Simulation summary

According to r2SCAN+rVV10, CsSiI₃ [R3m, No. 160] has a static dielectric constant of 14.
According to r2SCAN, Zr₇Ca₂O₁₆ [R-3, No. 148] has a static dielectric constant of 21.
According to r2SCAN+D4, La2Al2TeSe5 [Amm2] has a static dielectric constant of 27.
According to r2SCANh, K2AgAuS2 [C2/m] has a static dielectric constant of 6.
At the r2SCAN+U, with HSE06's ε∞ level, Na₉Li₃Fe₆P₈O₃₂ [R3, No. 146] shows a static dielectric constant of 8.
According to r2SCAN, lithium bismuthate (LiBiO₃) [R-3, No. 148] has a static dielectric constant of 13.
At the PBE0 level, beryllium chloride (BeCl₂) [P2₁3, No. 198] shows a static dielectric constant of 6.
At the r2SCAN level, Zn8Si18O41(BO3)2 [C2] shows a static dielectric constant of 5.